{"formula": "Na2LiMnF6", "sg": "P21/c", "xc": "r2SCAN+U", "average Bader charge of Na [e]": 0.91, "average Bader charge of Li [e]": 0.92, "average Bader charge of Mn [e]": 2.03, "average Bader charge of F [e]": -0.80}
{"formula": "RbSbO2", "sg": "C2/c", "xc": "DFT-r2SCAN", "Vzz at the Rb nucleus [×10²¹ V/m²]": -5.57, "ηQ(Rb)": 0.36, "magnitude of CQ(Rb) [MHz]": 18.0, "maximum rubidium nuclear quadrupole resonance (NQR) frequency [MHz]": 9.18, "Vzz at the Sb nucleus [×10²¹ V/m²]": -38.2, "ηQ(Sb)": 0.58}
{"formula": "LaMgSn", "sg": "P4/nmm", "xc": "DFT-r2SCAN", "Vzz at the La nucleus [×10²¹ V/m²]": 4.47, "ηQ(La)": 0.00, "magnitude of CQ(La) [MHz]": 22.2, "maximum lanthanum nuclear quadrupole resonance (NQR) frequency [MHz]": 4.77, "Vzz at the Mg nucleus [×10²¹ V/m²]": -0.55, "ηQ(Mg)": 0.00}
{"formula": "NaPbCrF6", "sg": "P-31c", "xc": "r2SCAN+U", "average Bader volume per Na atom [Å^3]": 7.9, "average Bader volume per Pb atom [Å^3]": 22.6, "average Bader volume per Cr atom [Å^3]": 7.5, "average Bader volume per F atom [Å^3]": 15.9}
{"formula": "Mn3Co2RhAs3", "sg": "Amm2", "xc": "DFT-r2SCAN", "manganese 3d density of states at the Fermi energy per eV per manganese atom": 0.36, "cobalt 3d density of states at the Fermi energy per eV per cobalt atom": 0.52, "rhodium 4d density of states at the Fermi energy per eV per rhodium atom": 0.39, "arsenic 4s density of states at the Fermi energy per eV per arsenic atom": 0.016, "arsenic 4p density of states at the Fermi energy per eV per arsenic atom": 0.16}
{"formula": "InGa", "sg": "C2/m", "xc": "DFT-r2SCAN", "mean atomic volume [Å³/atom]": 23}
{"formula": "ZnAlVO4", "sg": "Imma", "xc": "r2SCAN+U", "stiffness matrix element C11 [GPa]": 329, "stiffness matrix element C12 [GPa]": 101, "stiffness matrix element C13 [GPa]": 158, "stiffness matrix element C22 [GPa]": 338, "stiffness matrix element C23 [GPa]": 152, "stiffness matrix element C33 [GPa]": 288}
{"formula": "CaYCuGa", "sg": "F-43m", "xc": "DFT-r2SCAN", "G-modulus [GPa]": 29.0, "Young's modulus [GPa]": 74.6, "ν": 0.29, "density [g cm⁻³]": 4.88, "K [GPa]": 58.6, "universal elastic anisotropy (AU)": 1.6}
{"formula": "TiFeIrGa", "sg": "F-43m", "xc": "DFT-r2SCAN", "absolute value of the spin moment μS at the Fe site (SOC included) [Bohr magnetons]": 0.83}
{"formula": "Ca2InGa2", "sg": "Cmmm", "xc": "DFT-r2SCAN", "mean atomic volume [Å³/atom]": 24}
{"formula": "HfZrPd4Ga2", "sg": "P-6m2", "xc": "DFT-r2SCAN", "remark": "metallic, and in good metals electrons carry most of the heat", "bulk modulus divided by modulus of rigidity": 3.04, "vl [km/s]": 4.80, "transverse acoustic velocity [km/s]": 2.29, "mean sound speed [km/s]": 2.58, "characteristic Debye temperature Θ [K]": 299, "amorphous limit of the lattice thermal conductivity [W/(m K)]": 0.79}
{"formula": "strontium copper tellurate", "sg": "I4/m", "xc": "DFT-r2SCAN", "calculated aV (lowest direct gap) [eV]": 2.09, "logarithmic derivative of the magnetic moment with respect to volume": 0.06, "K [GPa]": 129}
{"formula": "CrAlB4", "sg": "Immm", "xc": "DFT-r2SCAN", "unscreened Drude plasma frequency ħω_p [eV]": 2.72, "lowest bare plasma energy over all polarisations [eV]": 1.87, "absorptance averaged over the solar spectrum in the opaque limit [%]": 53, "luminous transmittance of a 10 nm thick film [%]": 33, "hyperbolic bandwidth [eV]": 0.00, "interband ε2 averaged over 800–2500 nm": 24}
{"formula": "Mg2IrCu3", "sg": "R-3m", "xc": "DFT-r2SCAN", "average Bader volume per Mg atom [Å^3]": 6.0, "average Bader volume per Ir atom [Å^3]": 28.4, "average Bader volume per Cu atom [Å^3]": 15.4}
{"formula": "PtCu6Ag", "sg": "P4/mmm", "xc": "DFT-r2SCAN", "plasma frequency ωp [eV]": 6.19, "Fermi-surface rms average of vF [×10⁵ m/s]": 8.78, "product of electrical resistivity ρ and carrier mean free path λ [×10⁻¹⁶ Ω m²]": 11.8, "minimum plasma energy ħω_p [eV]": 6.16, "largest principal value of ωp [eV]": 6.24, "resistivity scaling figure of merit ρλ for the best axis [×10⁻¹⁶ Ω m²]": 11.5}
{"formula": "CaPd2Ag10", "sg": "Fmmm", "xc": "DFT-r2SCAN", "CIE L*": 85, "CIE a*": 3, "color parameter b*": 11, "C* (CIELAB color)": 11}